KErSi2O6 in C2/c, interstitial H; r2SCAN, against HSE06's band edges (remark: 4f levels left out); defect donor level below the conduction band edge 2.26 eV; energy of the defect's acceptor level (E_VBM = 0) 4.62 eV; energy separation between the deepest defect level and the nearest band edge 2.26 eV; defect formation energy of the +1 hydrogen interstitial at the valence band edge with respect to gaseous H2 -2.15 eV
TiB4O2N4 in P-1, #2; r2SCAN meta-GGA; net magnetic moment μ 0.0 μ_B/atom
W2TeSe2S in P3m1; r2SCAN+rVV10; theoretical density 8.99 g cm⁻³; E_compound − E_competing phases 47 meV/atom; cohesive energy 5.15 eV per atom
In31MoO32 in P4mm, #99; r2SCAN meta-GGA (remark: the magnetic order is undecided); largest atom-resolved magnetic moment 1.51 μ_B; μ0M 0.03 T; E(lowest non-FM order) − E(FM) -1 meV per magnetic atom